Calculated properties

[r2SCAN meta-GGA] cesium cadmium titanium oxide Cs2CdTiO4 [I-4, #82]: electronic permittivity by r2SCAN = 3.39
[r²SCAN+DMFT at 600 K with no U on the anions and a fixed double counting] titanium tantalum oxide TiTaO4 [Cmm2, #35], double counting: fixed, bands: r2scan, kelvin: 600, wavelength: 5000: paramagnet's gap in DMFT's optics = 0.0 eV, reflectance at 5000 nm by DMFT = 72 %, absorption coefficient at 5000 nm by DMFT = 13.4 per μm, weight of the conductivity under 0.5 eV by DMFT, as a share of the bands' = 44 %, solar absorptance of a metal's flat surface by DMFT = 83 %, daylight transmittance of a metal's 10 nm film by DMFT = 85 %
[r2SCAN meta-GGA] (30-1)-oriented vaterite LuBO3 surface [C2/c, #15]: surface energy = 1.02 J/m2
[r²SCAN+rVV10] aluminum iridium selenide AlIrSe3 [R3m, #160]: volume = 22.0 Å³/atom